Calculated properties

When the reaction O-H* + TiCl4 → O-TiCl3* + HCl (first ligand exchange) on monoclinic ZrO2(-111) hydroxylated to 2.3 terminal OH/nm² and 2.3 bridging OH/nm², with 2.3 H2O/nm² (1.33 nm² cell) is calculated with transition-state theory on rev-vdW-DF2//r²SCAN+rVV10 (remark: r2SCAN+rVV10 missed its lab check on barriers; a lower path may exist; other bonds change too), the log10 of the rate constant of crossing the barrier in s⁻¹ (from the adsorbed state, 100 °C) is 2.1, the log10 of the rate constant of crossing the barrier in s⁻¹ (from the adsorbed state, 200 °C) is 4.3, the log10 of the rate constant of crossing the barrier in s⁻¹ (from the adsorbed state, 300 °C) is 5.7 and the log10 of the rate constant of crossing the barrier in s⁻¹ (from the adsorbed state, 400 °C) is 6.7. When the reaction O-H* + ZnEt2 → O-ZnEt* + C2H6 (first ligand exchange) on hydroxylated monoclinic HfO2 (-111) with terminal OH, bridging OH and H2O densities of 2.3, 2.3 and 2.3 nm⁻² respectively (1.31 nm² cell) is calculated with transition-state theory on r²SCAN+rVV10 (remark: this method missed its lab check on barriers; other bonds change too), the log10 of the rate constant of crossing the barrier in s⁻¹ (from the adsorbed state, 100 °C) is 7.0, the log10 of the rate constant of crossing the barrier in s⁻¹ (from the adsorbed state, 200 °C) is 8.4, the log10 of the rate constant of crossing the barrier in s⁻¹ (from the adsorbed state, 300 °C) is 9.4 and the log10 of the rate constant of crossing the barrier in s⁻¹ (from the adsorbed state, 400 °C) is 10.0. We ran transition-state theory on HSE06-D3(BJ)//r²SCAN+rVV10 on the reaction NH3(g) → NH2* + H* (dissociative adsorption; NH2 goes to the Ga atom and H to the N atom) at two bonded surface atoms (bare Ga and bare N) on Si-substituted bare GaN(10-10) (single Si, nearest same-type top-layer site not bonded to the reaction site) (1.32 nm² cell) (remark: r2SCAN+rVV10 missed its lab check on barriers; the adsorbed state is at another site) and found that its log10 of the rate constant of crossing the barrier in s⁻¹ (from the adsorbed state, 700 °C) is 8.2, its log10 of the rate constant of crossing the barrier in s⁻¹ (from the adsorbed state, 900 °C) is 9.1 and its log10 of the rate constant of crossing the barrier in s⁻¹ (from the adsorbed state, 1100 °C) is 9.8. We ran transition-state theory on r²SCAN+rVV10 on the etch step (*N)2(*NH)ZrF + HF(g) + H2O(g) → (*N)2ZrF2···*NH2 + H2O(g) (HF adding across the Zr-N back bond (to *NH), with H2O as the proton's relay; Zr in place of the reacting Si atom; the site also has a dative bond to *NH) on β-Si3N4(0001) with 6.0 × 10¹⁴ NH2/cm² and 6.0 × 10¹⁴ NH/cm² (1.50 nm² cell) (remark: this method missed its lab check on barriers; a proton is already shared or passed in the adsorbed state) and found that its log10 of the rate constant of crossing the barrier in s⁻¹ (from the adsorbed state, 25 °C) is 3.4, its log10 of the rate constant of crossing the barrier in s⁻¹ (from the adsorbed state, 250 °C) is 7.2 and its log10 of the rate constant of crossing the barrier in s⁻¹ (from the adsorbed state, 600 °C) is 9.1.